Simulation summary

1. the reaction Mo(C6H6)(CO)* → Mo(C6H6)* + CO* on Mo(110) precovered with 8.0 O per nm², 1.12 nm² cell: rev-vdW-DF2 (remark: this method puts whole depositions too far uphill; the layer rearranges into a higher form than its reference, and a lower one may exist) reaction energy (each species adsorbed separately) 0.54 eV